Computed values

| Crystal | Symmetry | Case | Functional | Remark | Result |
|---|---|---|---|---|---|
| C | Fd-3m | Y on C's site, charge 0, spin 1/2, about Cs symmetry, nucleus: C with 4 C at 1.51 to 1.56 Å, 2.2 Å from the atom with the most spin, mean of 2 alike | PBEsol on HSE06 geometries | - | isotropic ¹³C hyperfine coupling a 23.1 MHz; axial ¹³C hyperfine coupling b (A∥ = a + 2b) 2.46 MHz; net spin on the atom (in its Voronoi cell) 0.021 electrons |
| 4H-silicon carbide | - | B–S defect pair (B_C–S_C), 4H polytype, charge 0, spin 1/2, on the hexagonal site of C and the quasi-cubic site of C, about C1 symmetry, nucleus: C with 4 Si at 1.84 to 1.89 Å, 1.84 Å from the atom with the most spin | DFT-HSE06 | probably depends on the cell's size | isotropic ¹³C hyperfine coupling a 38.3 MHz; axial ¹³C hyperfine coupling b (A∥ = a + 2b) 0.66 MHz; net spin on the atom (in its Voronoi cell) 0.027 electrons; net s spin on the atom (in its PAW sphere) 0.005 electrons |